First-principles data

At the AM05 level, tetragonal AlNiCu (P4mm) shows a near-Fermi-level density of states (DOS, window half-width ≈ 0.2 eV) of 0.505 states/eV per atom. According to r2SCAN meta-GGA, orthorhombic La2S2Te (Immm) (remark: doubtful) has a directionally averaged lattice thermal conductivity κ_L at 300 K of 3.860 W/mK and an isotopically pure lattice thermal conductivity κ_pure at 300 K, averaged over x, y and z of 3.888 W/mK. At the DFT (PBEsol) level, triclinic ZnScGaSe3Te (P1) shows a calculated energy band gap of 1.52 eV. At the PET-OMat-S (machine-learned potential) level, trigonal Au2AgSn2 (P3m1) shows a bulk elastic modulus of 63 GPa.